DFT results

KNaCeBr6 (#102) / r2SCAN+rVV10 shifted to the HSE06 gap / calculated E_onset − Eg: 0.18 eV / direct absorption edge (α = 10 μm⁻¹): 2.81 eV / direct absorption coefficient at 589 nm: 0.00 per μm / limiting efficiency of a 0.5-micrometre-thick solar cell based on the direct absorption spectrum: 11.8 %
AgAlTeS (Cc) / r2SCAN+rVV10 shifted to the HSE06 gap / calculated E_onset − Eg: 0.25 eV / direct absorption edge (α = 10 μm⁻¹): 3.48 eV / direct absorption coefficient at 589 nm: 0.00 per μm / limiting efficiency of a 0.5-micrometre-thick solar cell based on the direct absorption spectrum: 9.6 %
ZnInAsSe (#160) / r2SCAN+rVV10 shifted to the HSE06 gap / calculated E_onset − Eg: 0.07 eV / direct absorption edge (α = 10 μm⁻¹): 2.59 eV / direct absorption coefficient at 589 nm: 4.8 per μm / limiting efficiency of a 0.5-micrometre-thick solar cell based on the direct absorption spectrum: 28.3 %
Fr2PtPo2 (#71) / r2SCAN+rVV10 shifted to the HSE06 gap / calculated E_onset − Eg: 0.60 eV / direct absorption edge (α = 10 μm⁻¹): 2.27 eV / direct absorption coefficient at 589 nm: 3.1 per μm / limiting efficiency of a 0.5-micrometre-thick solar cell based on the direct absorption spectrum: 15.6 %
CsTl2NbSe4 (I222) / r2SCAN+rVV10 shifted to the HSE06 gap / calculated E_onset − Eg: 0.47 eV / direct absorption edge (α = 10 μm⁻¹): 1.89 eV / direct absorption coefficient at 589 nm: 17 per μm / limiting efficiency of a 0.5-micrometre-thick solar cell based on the direct absorption spectrum: 3.5 %
Sr4GaMoO8 (Cmmm) / r2SCAN+U shifted to the HSE06 gap / calculated E_onset − Eg: 0.74 eV / direct absorption edge (α = 10 μm⁻¹): 3.55 eV / direct absorption coefficient at 589 nm: 0.028 per μm / limiting efficiency of a 0.5-micrometre-thick solar cell based on the direct absorption spectrum: 4.0 %
Sr2InAlSe5 (Cmc21) / r2SCAN+rVV10 shifted to the HSE06 gap / calculated E_onset − Eg: 0.12 eV / direct absorption edge (α = 10 μm⁻¹): 2.95 eV / direct absorption coefficient at 589 nm: 0.00 per μm / limiting efficiency of a 0.5-micrometre-thick solar cell based on the direct absorption spectrum: 16.0 %
CsS3 (#2) / r2SCAN+rVV10 shifted to the HSE06 gap / calculated E_onset − Eg: 0.21 eV / direct absorption edge (α = 10 μm⁻¹): 2.89 eV / direct absorption coefficient at 589 nm: 0.00 per μm / limiting efficiency of a 0.5-micrometre-thick solar cell based on the direct absorption spectrum: 7.7 %